Computed values

Formula  Space group  System  Theory  Remark  Defect formation enthalpy ΔH<sub>f</sub> [eV]
Y3Ru2Ni  P4/mmm  neutral Ru-on-Y antisite (8-fold site), 24-atom cell, from the pure elements  HSE06  doubtful: it includes the strain energy of another functional's geometry  1.98
Pb<sub>7</sub>Se<sub>5</sub>Te<sub>2</sub>  C2/m  neutral tellurium-site vacancy, relative to the pure elements, supercell of 42 atoms  r2SCAN  -  2.29
In4NAs2Sb  R3m  neutral In-on-As antisite (site 1 of 2), 32-atom cell, from the pure elements  r2SCAN+SOC  doubtful: it includes the strain energy of another functional's geometry  2.00
Zr2WSi2  P4/mbm  neutral W vacancy, 30-atom cell, from the pure elements  PBEsol  -  2.22
BaCa<sub>2</sub>Ti<sub>2</sub>H<sub>14</sub>  I4/mmm  neutral titanium-site vacancy, relative to the pure elements, supercell of 38 atoms  HSE06  -  5.33
InSbCl<sub>6</sub>  P312  neutral chlorine-site vacancy, relative to the pure elements, supercell of 24 atoms  r2SCAN+D3(BJ)-ATM  doubtful: it includes the strain energy of another functional's geometry  2.79
Pt<sub>3</sub>Cu<sub>2</sub>  R-3m  neutral copper-site vacancy, in the copper-rich limit, using a cell of 35 atoms  PBEsol  -  1.36
Mg<sub>9</sub>In<sub>2</sub>Al  P4/mmm  neutral interstitial aluminum, relative to the pure elements, supercell of 48 atoms  PBEsol  doubtful  1.47
WRu<sub>5</sub>Si<sub>4</sub>  P4/mmm  neutral ruthenium-on-tungsten antisite defect, relative to the pure elements, supercell of 40 atoms  r2SCAN+D3(BJ)  -  0.00
SrAu<sub>2</sub>Ga<sub>2</sub>  P4/nmm  neutral carbon interstitial, relative to the pure elements, supercell of 30 atoms  r2SCAN+SOC  doubtful: it includes the strain energy of another functional's geometry  2.66
TiTaNb2N4  P4mm  neutral Nb-on-Ti antisite, 32-atom cell, from the pure elements  r2SCAN+SOC  -  1.33
Na3HgF6  R3  neutral Na vacancy (site 2 of 3), 30-atom cell, from the pure elements  MACE-MPA-0 (machine-learned potential)  -  5.61
Cd<sub>3</sub>SeTe<sub>2</sub>  Cm  neutral selenium-site vacancy (site 2 of 2), relative to the pure elements, supercell of 36 atoms  r2SCAN  -  3.10
MgTiCu4  F-43m  neutral Cu vacancy, 24-atom cell, from the pure elements  MS2  doubtful: it includes the strain energy of another functional's geometry  1.55
BaFe<sub>2</sub>Al<sub>9</sub>  P6/mmm  neutral iron-site vacancy, relative to the pure elements, supercell of 24 atoms  revTPSS  doubtful: it includes the strain energy of another functional's geometry  1.35
Zr<sub>6</sub>PtIn  Pm-3  neutral indium-site vacancy, relative to the pure elements, supercell of 32 atoms  r2SCAN+SOC  doubtful: it includes the strain energy of another functional's geometry  4.02
Fe<sub>5</sub>GaAl<sub>2</sub>  I4/mmm  neutral gallium-site vacancy, relative to the pure elements, supercell of 32 atoms  PET-OMat-S (machine-learned potential)  -  2.00
Rb2PdHg2Cl8  C2/m  neutral Hg-on-Rb antisite, 26-atom cell, from the pure elements  PBEsol  -  4.28
NbMo<sub>2</sub>Se<sub>2</sub>Te<sub>4</sub>  P3m1  neutral molybdenum-site vacancy (site 2 of 2), relative to the pure elements, supercell of 36 atoms  optB88-vdW  doubtful: it includes the strain energy of another functional's geometry  2.47
Ga<sub>2</sub>Al<sub>5</sub>PAs<sub>6</sub>  Cm  neutral phosphorus-on-gallium antisite defect (next to 3 As and 1 P), relative to the pure elements, supercell of 28 atoms  r2SCAN  -  2.82
Hf<sub>3</sub>Zr<sub>3</sub>CN<sub>5</sub>  Pmm2  neutral hafnium-site vacancy (site 2 of 3), relative to the pure elements, supercell of 24 atoms  PBEsol  doubtful  4.67
YZnGa<sub>5</sub>  P4/mmm  neutral interstitial yttrium, relative to the pure elements, supercell of 28 atoms  r2SCAN  -  -2.80
ZrNb3C4  R-3m  neutral Zr vacancy, 32-atom cell, from the pure elements  r2SCAN  -  6.41
Y5Sc3As8  R-3m  neutral Sc-on-Y antisite (site 2 of 3), 32-atom cell, from the pure elements  HSE06  doubtful: it includes the strain energy of another functional's geometry  0.40